When an N atom (in C8H25N4Ti; bonded to H, 2 C and Ti; donating an H bond to O) of reacted Ti(NMe2)4 (turned into C8H25N4Ti (with H from the slab, on O)) on anatase TiO₂(001) hydroxylated to 4.7 terminal OH groups/nm² (adsorbed at a surface density of 0.78 × 10¹⁴ per cm²) is calculated with HSE06 ΔSCF on r²SCAN+rVV10 geometries (remark: not checked against measurements; the real surface's full reconstruction is left out; other products may be lower), the N 1s CLS vs. N bonded to 2 C and Ti in gaseous tetrakis(dimethylamido)titanium(IV) is 2.80 eV.
We ran HSE06 ΔSCF on r²SCAN geometries on Sr_Ga in wurtzite gallium(III) nitride (charge -1, atom: N with 3 Ga at 1.88 Å and 1 Sr at 2.33 Å, 2.3 Å from the defect) (remark: such values missed their lab check) and found that its N 1s core-level shift relative to the perfect crystal is -1.46 eV.
We ran r²SCAN ΔSCF on r²SCAN+rVV10 geometries on an N atom (bonded to 2 C and Hf, and to Al of the surface; one of 2 alike) of intact adsorbed Hf(NEtMe)4 on pristine aluminum (111) substrate (adsorbed at a surface density of 0.69 × 10¹⁴ per cm²) (remark: not checked against measurements) and found that its core-level N 1s binding-energy shift (relative to N bonded to 2 C and Hf in gaseous Hf(NEtMe)4, after adding the adsorbate-free surface's work function) is 0.02 eV, its initial-state part of the N 1s shift (relative to N bonded to 2 C and Hf in gaseous Hf(NEtMe)4, after adding the adsorbate-free surface's work function) is 1.89 eV and its final-state (screening) part of the N 1s shift (relative to N bonded to 2 C and Hf in gaseous Hf(NEtMe)4, after adding the adsorbate-free surface's work function) is -1.87 eV.
When an N atom (bonded to 3 Si at 1.71 to 1.73 Å; 3.4 Å from the defect's centre; 1.9 Å into the amorphous Si4O5N2 from the interface) at an N dangling bond (backed by two Si) with added F (charge 0; 5.0 Å into the amorphous Si4O5N2 from the interface) in a stack of Si₄O₅N₂ on (001) silicon is calculated with HSE06 ΔSCF (remark: atoms' shifts narrowly missed their lab check; one small model of the interface), the N 1s BE shift vs. the same atom without the defect is 0.21 eV.
We ran r²SCAN ΔSCF on HSE06 geometries on an N atom (bonded to 2 Si at 1.73 Å and 1 Ga at 1.94 Å; 2.6 Å from the defect's centre; 1.2 Å into the amorphous Si3N4 from the interface at the Ga face (0001) of GaN) at an N vacancy (charge 0; spin moment 1 μB; 3.4 Å into the amorphous Si3N4 from the interface at the Ga face (0001) of GaN) in a stack of polar-oriented GaN with Si₃N₄ overlayers (remark: atoms' shifts narrowly missed their lab check; one small model of the interface; the mean of any spin-split line) and found that its N 1s BE shift vs. the same atom without the defect is 0.16 eV.
When an N atom (bonded to 2 C and Si, and to Mg of the surface) of intact adsorbed SiH3(NMe2) on MgO(100) (clean surface) (adsorbed at a surface density of 0.71 × 10¹⁴ per cm²) is calculated with HSE06 ΔSCF on r²SCAN+rVV10 geometries (remark: not checked against measurements), the core-level N 1s binding-energy shift (relative to N bonded to 2 C and Si in gaseous SiH3(NMe2)) is -1.33 eV.
When a nearest-neighbor O_N–Mg_B pair in cubic boron nitride (charge 0, atom: N with 3 B at 1.50 to 1.51 Å and 1 Mg at 1.82 Å, 1.8 Å from the defect) is calculated with PBEsol ΔSCF on r²SCAN geometries (remark: such values missed their lab check), the N 1s core-level shift relative to the perfect crystal is -1.39 eV.
We ran PBEsol ΔSCF on r²SCAN+rVV10 geometries on an N atom (bonded to 2 C, and to In of the surface) of intact adsorbed pyridine on InP(110) (clean surface) (adsorbed at a surface density of 0.68 × 10¹⁴ per cm²) (remark: not checked against measurements; less sure, as electrons probably drifted into a level that the hole pulls down) and found that its core-level N 1s binding-energy shift relative to N bonded to 2 C in gaseous pyridine is -0.01 eV.
We ran PBEsol ΔSCF on r²SCAN+rVV10 geometries on an N atom (in F2N; bonded to 2 F, and to Pd of the surface) of reacted NF3 (split into F2N (on Pd) and F (on Pd)) on bare Pd(111) (coverage 0.95 per nm²) (remark: not checked against measurements; other products may be lower) and found that its XPS chemical shift of N 1s vs. N bonded to 3 F in NF₃(g) (adsorbate-free surface work function added) is -7.90 eV.
We ran r²SCAN ΔSCF on HSE06 geometries on an N atom (bonded to 4 Ga at 1.90 to 2.00 Å; 2.3 Å from the defect's centre; 6.2 Å into the GaN from the interface at the N face (000-1) of GaN) at interstitial H (charge -1; 4.9 Å into the GaN from the interface at the N face (000-1) of GaN) in a stack of GaN(0001) with an overlayer of Al₂SiO₅ (remark: atoms' shifts narrowly missed their lab check; one small model of the interface) and found that its N 1s BE shift (reference: mean line position inside defect-free GaN) is -0.56 eV.
When an N atom (in C2H6N; bonded to 2 C, and to 2 Ru of the surface) of reacted Ta(NMe2)5 (split into C8H24N4Ta (on Ru) and C2H6N (on Ru)) on bare Ru(0001) (coverage 0.99 per nm²) is calculated with r²SCAN ΔSCF on r²SCAN+rVV10 geometries (remark: not checked against measurements; other products may be lower), the core-level N 1s binding-energy shift (relative to N bonded to 2 C and Ta in gaseous Ta(NMe2)5, a mean over 5 such atoms, after adding the adsorbate-free surface's work function) is 0.68 eV, the initial-state part of the N 1s shift (relative to N bonded to 2 C and Ta in gaseous Ta(NMe2)5, a mean over 5 such atoms, after adding the adsorbate-free surface's work function) is 3.11 eV and the final-state (screening) part of the N 1s shift (relative to N bonded to 2 C and Ta in gaseous Ta(NMe2)5, a mean over 5 such atoms, after adding the adsorbate-free surface's work function) is -2.43 eV.
When an N atom (bonded to 2 C and Hf; one of 2 alike) of intact adsorbed Hf(NMe2)4 on unpassivated germanium (100) in the p(2×2) tilted-dimer structure (adsorbed at a surface density of 0.78 × 10¹⁴ per cm²) is calculated with PBEsol ΔSCF on r²SCAN+rVV10 geometries (remark: not checked against measurements), the N 1s ΔBE (ref.: N bound to 2 C and 1 Hf in gaseous Hf[N(CH3)2]4) is 0.07 eV.
We ran r²SCAN ΔSCF on r²SCAN+rVV10 geometries on an N atom (in C2H6N; bonded to 2 C, and to Hf of the surface) of the adsorbed product of the step Zr(NMe2)4 → Zr(NMe2)3* + NMe2* on bare monoclinic HfO2(-111) (coverage 0.76 per nm²) (remark: not checked against measurements; the product may have lower forms) and found that its ΔBE(N 1s) relative to N bound to 2 C and Zr in Zr(NMe2)4(g) is -0.76 eV, its initial-state contribution to the N 1s core-level shift relative to N bonded to 2 C and Zr in gas-phase Zr(NMe2)4 is 0.24 eV and its relaxation contribution to the N 1s BE shift relative to N bonded to 2 C and Zr in the free Zr(NMe2)4 molecule is -1.00 eV.
We ran PBEsol ΔSCF on r²SCAN geometries on a nearest-neighbor V_N–Ca_Al pair in 2H-aluminium nitride (charge 0, atom: N with 3 Al at 1.83 to 1.84 Å and 1 Ca at 2.20 Å, 2.2 Å from the defect) (remark: such values missed their lab check) and found that its N 1s core-level shift relative to the perfect crystal is -0.95 eV.
When a nearest-neighbor O_P–N_P pair in zinc-blende gallium(III) phosphide (charge -1, atom: N with 4 Ga at 2.01 to 2.08 Å, part of the defect) is calculated with PBEsol ΔSCF on r²SCAN geometries (remark: such values missed their lab check; one k-point can split like atoms by about 0.3 eV), the N 1s binding energy minus that of nitrogen substituting for phosphorus in charge state 0 is -0.51 eV.
We ran r²SCAN ΔSCF on r²SCAN+rVV10 geometries on an N atom (in C12H30N4W; bonded to C and W, and to Ta of the surface; one of 2 alike) of reacted W(NtBu)2(NMe2)2 (split into C10H24N3W (on N and Ta) and C2H6N (on Ta)) on TaN(100) (cubic, clean, distorted) (adsorbed at a surface density of 0.65 × 10¹⁴ per cm²) (remark: not checked against measurements; the thin slab distorts; the surface is metastable, as it has a lower form; the slab is probably too thin, so it may be 0.4 eV off; other products may be lower) and found that its core-level N 1s binding-energy shift (relative to N bonded to C and W in gaseous W(NtBu)2(NMe2)2, after adding the adsorbate-free surface's work function) is -1.11 eV, its initial-state part of the N 1s shift (relative to N bonded to C and W in gaseous W(NtBu)2(NMe2)2, after adding the adsorbate-free surface's work function) is 0.83 eV and its final-state (screening) part of the N 1s shift (relative to N bonded to C and W in gaseous W(NtBu)2(NMe2)2, after adding the adsorbate-free surface's work function) is -1.94 eV.
We ran PBEsol ΔSCF on HSE06 geometries on an N atom (bonded to 3 Si at 1.77 to 1.82 Å; 2.9 Å from the defect's centre; 0.9 Å into the 4H-SiC from the interface at the C face (000-1) of 4H-SiC) at interstitial H (charge -1; 0.2 Å into the amorphous SiO2 from the interface at the C face (000-1) of 4H-SiC) in a stack of 4H-SiC with a nitrided SiO₂ dielectric on its polar faces (remark: atoms' shifts narrowly missed their lab check; one small model of the interface; atoms move off their sites) and found that its N 1s BE shift vs. the same atom without the defect is -0.41 eV, its initial-state term of ΔEB(N 1s) relative to the same atom in the defect-free model is -0.45 eV and its final-state contribution to the N 1s core-level shift relative to the same atom without the defect is 0.04 eV.
When an N atom (in C2H6N; bonded to 2 C, and to 2 Cu of the surface) of reacted Sn(NMe2)4 (split into C6H18N3Sn (on Cu) and C2H6N (on Cu)) on pristine copper (111) substrate (adsorbed at a surface density of 0.67 × 10¹⁴ per cm²) is calculated with RPBE ΔSCF on r²SCAN+rVV10 geometries (remark: not checked against measurements; other products may be lower), the N 1s BE shift vs. N bonded to 2 C and Sn in Sn(NMe2)4(g) (WF of adsorbate-free surface added) is -1.01 eV.
When an N atom (in C6H18N3Zr; bonded to 2 C and Zr, and to Si of the surface) of reacted Zr(NMe2)4 (split into C6H18FN3Zr (with F from the slab, on O and Si) and C2H6N (on Si)) on F-terminated α-cristobalite SiO₂(101) (4.9 F/nm²) (adsorbed at a surface density of 0.61 × 10¹⁴ per cm²) is calculated with PBEsol ΔSCF on r²SCAN+rVV10 geometries (remark: not checked against measurements; other products may be lower), the ΔBE(N 1s) relative to N bound to 2 C and Zr in Zr(NMe2)4(g) is 2.24 eV.
When an N atom (in C8H24N4Ta; bonded to 2 C and Ta) of the adsorbed product of the step O-H* + Ta(NMe2)5 → O-Ta(NMe2)4* + HNMe2 on bixbyite (Ia-3) In₂O₃ with a hydroxylated (111) face carrying bridging OH at an areal density of 3.4 nm⁻² (adsorbed at a surface density of 0.56 × 10¹⁴ per cm²) is calculated with PBEsol ΔSCF on r²SCAN+rVV10 geometries (remark: not checked against measurements; the product may have lower forms), the nitrogen 1s core-level binding-energy shift relative to N bonded to 2 C and Ta in gaseous Ta[N(CH3)2]5, mean of 5 atoms of this kind is 0.12 eV.
When an N atom (bonded to 2 C and Si, and to Si of the surface; one of 2 alike) of intact adsorbed SiH2(NEt2)2 on unpassivated silicon (100) in the p(2×2) tilted-dimer structure (adsorbed at a surface density of 0.42 × 10¹⁴ per cm²) is calculated with HSE06 ΔSCF on r²SCAN+rVV10 geometries (remark: not checked against measurements; partly dissociated, with a bond stretched by over 18%; at best metastable, as a reacted form is lower), the N 1s core-level BE shift referenced to N bonded to 2 C and Si in the isolated BDEAS precursor is 0.42 eV.
When an N atom (bonded to 2 C and Si, and to Si of the surface) of intact adsorbed SiMe3(NMe2) on bare (101̄0) face of beta-Si₃N₄ (adsorbed at a surface density of 0.76 × 10¹⁴ per cm²) is calculated with HSE06 ΔSCF on r²SCAN+rVV10 geometries (remark: not checked against measurements; a bond of the surface opens), the N 1s BE shift referenced to N attached to 2 C and one Si in TMSDMA vapor is 2.85 eV.
We ran PBEsol ΔSCF on HSE06 geometries on an N atom (bonded to 1 H at 1.00 Å and 3 Ga at 1.95 to 1.96 Å; bonded to the added H; 3.8 Å into the GaN from the interface at the N face (000-1) of GaN) at interstitial H (charge +1; 2.8 Å into the GaN from the interface at the N face (000-1) of GaN) in a stack of pseudomorphic Al0.25Ga0.75N on GaN(0001) (remark: atoms' shifts narrowly missed their lab check; one small model of the interface; the alloy is an ordered stand-in) and found that its N 1s BE shift vs. the same atom without the defect is 1.08 eV, its initial-state term of ΔEB(N 1s) relative to the same atom in the defect-free model is 0.70 eV and its final-state contribution to the N 1s core-level shift relative to the same atom without the defect is 0.38 eV.
We ran r²SCAN ΔSCF on r²SCAN+rVV10 geometries on an N atom (in C3H10NSi; bonded to H and Si, and to Si of the surface) of reacted SiMe3(NHSiMe3) (split into C3H9Si (on Si) and C3H10NSi (on Si)) on clean NiSi(010) (Pnma setting, b the shortest axis) (adsorbed at a surface density of 0.44 × 10¹⁴ per cm²) (remark: not checked against measurements; the thin slab distorts; the surface is metastable, as it has a lower form; other products may be lower) and found that its core-level N 1s binding-energy shift (relative to N bonded to H and 2 Si in gaseous SiMe3(NHSiMe3), after adding the adsorbate-free surface's work function) is -1.17 eV, its initial-state part of the N 1s shift (relative to N bonded to H and 2 Si in gaseous SiMe3(NHSiMe3), after adding the adsorbate-free surface's work function) is 1.24 eV and its final-state (screening) part of the N 1s shift (relative to N bonded to H and 2 Si in gaseous SiMe3(NHSiMe3), after adding the adsorbate-free surface's work function) is -2.41 eV.